DFT results

[DFT (PBEsol)] α-cristobalite SiO2(101) with 4.9 single silanols per nm², band of the bend of OH bonded to Al and Si (one mode per cell) at the reacting site after the step O-SiMe3* + AlCl3 → O-AlCl2* + SiMe3Cl (earlier: SiMe3(NMe2) binds at O-H and loses NMe2 as HNMe2), 1.6 nm² cell (remark: not checked against measurements; the product may have lower forms; rough, from few k-points): total in-plane IR intensity per cell (both components added) = 120 km/mol
[HSE06 on r2SCAN+rVV10 geometries] a free-standing (001) film of 4 cation layers cut from tetragonal (P42/nmc) ZrO2, indexed on a 3.6 × 3.6 × 5.2 Å cell, with 2 H2O taken up on each face per 26 Å² cell (remark: not checked against measurements; it may have no barrier to the lower form; only metastable): E_form from bulk monoclinic P21/c and free molecular H2O at 0 K = 164.8 meV per cation
[PBEsol on rescaled r2SCAN geometries] Si in Fd-3m, cleavage along a (111) plane doped with P at Si sites, 7.8 P per nm² or 1 per primitive cell of the plane, neutral cell, cut between atomic planes 2.36 Å apart (remark: not checked against measurements): rigid ΔW_sep per P atom (doped minus pure crystal) = -1.22 eV, peak cohesive stress in unrelaxed cleavage, approximated by the stress at r2SCAN's peak-stress opening = 17.5 GPa, relative change in peak traction compared with the pure crystal, estimated at the r2SCAN peak opening = -18.3 %
[harmonic transition-state theory on RPBE//rev-vdW-DF2] RuCl2(CO)3* + Zn* → RuCl(CO)3* + ZnCl* on Ru(0001) (15.7 Zn/nm² precoverage), 1.59 nm² cell (remark: it may split as it lands; may be too fast, as any rise to the separated fragments isn't counted): log10(k_f/s⁻¹) at 200 °C, per site at unit coverages = 11.6, log10(k_f/s⁻¹) at 300 °C, per site at unit coverages = 11.9, log10(k_f/s⁻¹) at 400 °C, per site at unit coverages = 12.1
[r2SCAN + Kubo-Greenwood on PBEsol geometries] Ir in Fm-3m, randomly placed Sn atoms on Ir sites, 2.9 per 100 lattice sites, atoms at rest, averaged over directions: residual (zero-temperature) resistivity = 12.3 uOhm cm, residual resistivity per unit defect concentration = 4.3 μΩ cm per % of sites